Simulation summary

We ran r2SCAN on hexagonal intermetallic Sc3Ag2Zn3 (P-62m) and found that its absorption cross section per particle volume (C_abs/V) for a small sphere immersed in water, 400 to 700 nm is 25 μm²/μm³ and its absorption cross section per particle volume (C_abs/V) for a small sphere immersed in water, 700 to 1350 nm is 5.6 μm²/μm³.

We ran r2SCAN on La3Ru4Ga4 (I-43m) and found that its absorption cross section per particle volume (C_abs/V) for a small sphere immersed in water, 400 to 700 nm is 14 μm²/μm³ and its absorption cross section per particle volume (C_abs/V) for a small sphere immersed in water, 700 to 1350 nm is 6.0 μm²/μm³.

When rhombohedral intermetallic Ba2Mg6ZnAl (R-3m) is calculated with r2SCAN, the absorption cross section per particle volume (C_abs/V) for a small sphere immersed in water, 400 to 700 nm is 17 μm²/μm³ and the absorption cross section per particle volume (C_abs/V) for a small sphere immersed in water, 700 to 1350 nm is 4.0 μm²/μm³.

We ran r2SCAN on Y3CuAg2 (P4/mmm) and found that its absorption cross section per particle volume (C_abs/V) for a small sphere immersed in water, 400 to 700 nm is 33 μm²/μm³ and its absorption cross section per particle volume (C_abs/V) for a small sphere immersed in water, 700 to 1350 nm is 7.0 μm²/μm³.

We ran r2SCAN+rVV10 on monoclinic La6Ge2SbSe3 (C2/m) and found that its absorption cross section per particle volume (C_abs/V) for a small sphere immersed in water, 400 to 700 nm is 13 μm²/μm³ and its absorption cross section per particle volume (C_abs/V) for a small sphere immersed in water, 700 to 1350 nm is 6.6 μm²/μm³.

We ran r2SCAN on rhombohedral intermetallic Ce2CoRu3 (R-3m) and found that its absorption cross section per particle volume (C_abs/V) for a small sphere immersed in water, 400 to 700 nm is 10 μm²/μm³ and its absorption cross section per particle volume (C_abs/V) for a small sphere immersed in water, 700 to 1350 nm is 2.6 μm²/μm³.

When LaIr6Ge3Si (P-6m2) is calculated with r2SCAN, the absorption cross section per particle volume (C_abs/V) for a small sphere immersed in water, 400 to 700 nm is 10 μm²/μm³ and the absorption cross section per particle volume (C_abs/V) for a small sphere immersed in water, 700 to 1350 nm is 4.9 μm²/μm³.

We ran r2SCAN on hexagonal intermetallic ScCu5 (P6/mmm) and found that its absorption cross section per particle volume (C_abs/V) for a small sphere immersed in water, 400 to 700 nm is 21 μm²/μm³ and its absorption cross section per particle volume (C_abs/V) for a small sphere immersed in water, 700 to 1350 nm is 4.2 μm²/μm³.